compound, space group, functional, result
Ba2OSe, Pmmn, r2SCAN meta-GGA, density 5.17 g/cm³; cohesive energy 4.91 eV/atom
Rb2Ge2O3, R-3m, derived from G₀W₀@HSE06, widening of HSE06's gap by G0W0 1.13 eV